Within r²SCAN+U, TiFeBa₂O₆ (No. 225) is found to have a mean Bader atomic volume of barium of 20.2 Å^3, a mean Bader atomic volume of iron of 7.1 Å^3, a mean Bader atomic volume of titanium of 7.0 Å^3 and a mean Bader atomic volume of oxygen of 12.1 Å^3.
InCa₃Cs₄Cl₁₂ (No. 229) was studied in r²SCAN+rVV10, where its mean Bader atomic volume of cesium equals 39.5 Å^3, its mean Bader atomic volume of calcium equals 12.6 Å^3, its mean Bader atomic volume of indium equals 18.1 Å^3 and its mean Bader atomic volume of chlorine equals 34.1 Å^3.
Within r2SCAN, NaYbC₂O₆ (No. 26) is found to have a mean Bader atomic volume of sodium of 7.4 Å^3, a mean Bader atomic volume of ytterbium of 12.4 Å^3, a mean Bader atomic volume of carbon of 3.2 Å^3 and a mean Bader atomic volume of oxygen of 13.5 Å^3.
Within r2SCAN, huntite-type erbium aluminum borate is found to have a mean Bader atomic volume of erbium of 12.7 Å^3, a mean Bader atomic volume of aluminum of 3.2 Å^3, a mean Bader atomic volume of boron of 1.4 Å^3 and a mean Bader atomic volume of oxygen of 12.6 Å^3.
Within r2SCAN, Ga₂NiLa₆ (No. 189) is found to have a mean Bader atomic volume of lanthanum of 28.3 Å^3, a mean Bader atomic volume of nickel of 24.0 Å^3 and a mean Bader atomic volume of gallium of 32.4 Å^3.
C5H9Cl4FeN2 (P21) was studied in r²SCAN+rVV10, where its mean Bader atomic volume of nitrogen equals 11.1 Å^3, its mean Bader atomic volume of hydrogen equals 6.2 Å^3, its mean Bader atomic volume of iron equals 11.1 Å^3, its mean Bader atomic volume of carbon equals 9.9 Å^3 and its mean Bader atomic volume of chlorine equals 33.3 Å^3.
Within r²SCAN+rVV10, MnK₂GeSe₄ (No. 121) is found to have a mean Bader atomic volume of potassium of 19.8 Å^3, a mean Bader atomic volume of manganese of 15.3 Å^3, a mean Bader atomic volume of germanium of 15.3 Å^3 and a mean Bader atomic volume of selenium of 34.7 Å^3.
Within r2SCAN, ZnCo₆Hf₅ (No. 71) is found to have a mean Bader atomic volume of hafnium of 13.5 Å^3, a mean Bader atomic volume of cobalt of 16.6 Å^3 and a mean Bader atomic volume of zinc of 14.2 Å^3.
Within r2SCAN, MgCa₆Ba₂ (No. 12) is found to have a mean Bader atomic volume of barium of 41.3 Å^3, a mean Bader atomic volume of calcium of 44.2 Å^3 and a mean Bader atomic volume of magnesium of 57.8 Å^3.
Within r2SCAN, Au₂PdSr₂ (No. 12) is found to have a mean Bader atomic volume of strontium of 20.0 Å^3, a mean Bader atomic volume of palladium of 26.7 Å^3 and a mean Bader atomic volume of gold of 33.2 Å^3.
Within r2SCAN, Pt₉Cr₂Hf (No. 123) is found to have a mean Bader atomic volume of hafnium of 11.1 Å^3, a mean Bader atomic volume of chromium of 9.7 Å^3 and a mean Bader atomic volume of platinum of 17.0 Å^3.
Within r2SCAN, Al₂Rh₂Y (No. 129) is found to have a mean Bader atomic volume of yttrium of 15.5 Å^3, a mean Bader atomic volume of rhodium of 28.7 Å^3 and a mean Bader atomic volume of aluminum of 7.8 Å^3.
MnTi₂Hf (No. 71) was studied in r2SCAN, where its mean Bader atomic volume of hafnium equals 17.9 Å^3, its mean Bader atomic volume of titanium equals 13.5 Å^3 and its mean Bader atomic volume of manganese equals 20.8 Å^3.
SnAu₃Ba₂ (No. 44) was studied in r2SCAN, where its mean Bader atomic volume of barium equals 28.3 Å^3, its mean Bader atomic volume of gold equals 31.6 Å^3 and its mean Bader atomic volume of tin equals 31.5 Å^3.
AuMgSb (No. 216) was studied in r2SCAN, where its mean Bader atomic volume of magnesium equals 6.6 Å^3, its mean Bader atomic volume of gold equals 30.5 Å^3 and its mean Bader atomic volume of antimony equals 30.9 Å^3.
Within r²SCAN+rVV10, MgSn2Se4 (C2) is found to have a mean Bader atomic volume of magnesium of 7.0 Å^3, a mean Bader atomic volume of tin of 22.9 Å^3 and a mean Bader atomic volume of selenium of 37.9 Å^3.
Pt₂Y (No. 227) was studied in r2SCAN, where its mean Bader atomic volume of yttrium equals 14.7 Å^3 and its mean Bader atomic volume of platinum equals 20.6 Å^3.
MgNiGe2O6 (C2/c) was studied in r²SCAN+U, where its mean Bader atomic volume of magnesium equals 4.7 Å^3, its mean Bader atomic volume of nickel equals 8.7 Å^3, its mean Bader atomic volume of germanium equals 7.8 Å^3 and its mean Bader atomic volume of oxygen equals 13.2 Å^3.
Within r²SCAN+rVV10, Sn₅TeSe₅ (No. 12) is found to have a mean Bader atomic volume of tin of 22.4 Å^3, a mean Bader atomic volume of tellurium of 32.8 Å^3 and a mean Bader atomic volume of selenium of 32.8 Å^3.
Within r2SCAN, plutonium(III) oxysulfide (No. 164) is found to have a mean Bader atomic volume of plutonium of 18.9 Å^3, a mean Bader atomic volume of oxygen of 13.3 Å^3 and a mean Bader atomic volume of sulfur of 25.9 Å^3.
Ba3As2 (P-3m1) was studied in r²SCAN+rVV10, where its mean Bader atomic volume of barium equals 30.7 Å^3 and its mean Bader atomic volume of arsenic equals 47.5 Å^3.
Within r2SCAN, rubidium hexafluoroiridate(V) (No. 166) is found to have a mean Bader atomic volume of rubidium of 25.1 Å^3, a mean Bader atomic volume of iridium of 10.9 Å^3 and a mean Bader atomic volume of fluorine of 15.8 Å^3.
Cu₁₁Sb₃ (No. 38) was studied in r2SCAN, where its mean Bader atomic volume of copper equals 12.3 Å^3 and its mean Bader atomic volume of antimony equals 20.2 Å^3.
AlNi₃Mn₂ (No. 164) was studied in r2SCAN, where its mean Bader atomic volume of manganese equals 10.9 Å^3, its mean Bader atomic volume of nickel equals 14.8 Å^3 and its mean Bader atomic volume of aluminum equals 6.5 Å^3.